Computed values

the calcium molybdate (112)/hexagonal cadmium selenide (10-10) heterointerface, lattice match 2 was studied in r2SCAN+rVV10 with HSE06 band edges, where its valence offset (film less substrate) equals -2.61 eV and its conduction offset (film less substrate) equals 0.750 eV. Within r2SCAN+rVV10 with HSE06 band edges, I4mm BaSrTi2O6(110) [perovskite (100)] on Pm-3m SrTiO3(100) is found to have a valence offset (film less substrate) of 0.134 eV and a conduction offset (film less substrate) of 0.104 eV. Within r2SCAN+rVV10 with HSE06 band edges, the GST124 (0001)/manganese sulfide (100) heterointerface is found to have a valence offset (film less substrate) of 0.589 eV and a conduction offset (film less substrate) of -2.00 eV. Within r2SCAN+rVV10 with HSE06 band edges, Pm-3m SrZrO3(110) on P42/mnm TiO2(110), fit 2 is found to have a valence offset (film less substrate) of -0.649 eV and a conduction offset (film less substrate) of 0.825 eV.